Computed values

CuAl3Te5 in P1 / r²SCAN / volume: 30 A^3/atom
SbAsSe4 in P1 / r2SCAN+rVV10 / calculated energy band gap: 0.9 eV
Na3AgPd2Te4 in Cm / r²SCAN / calculated energy band gap: 0.1 eV
V2CrTcNiAlB4 in Pmm2 / r²SCAN / ΔHf: -0.6 eV per atom
HfMnSn2 in Cmmm / r²SCAN / ΔHf: -0.1 eV per atom
Ti2CrAl5 in P4/mmm / GGA-PBEsol / shear modulus G: 83 GPa / Young modulus: 206 GPa
Sc2WN4 in P2/c / r²SCAN / magnetic moment: 0.0 μB/atom
Sr12Co5MnGa6As6O18 in C222 / r²SCAN / volume: 15 A^3/atom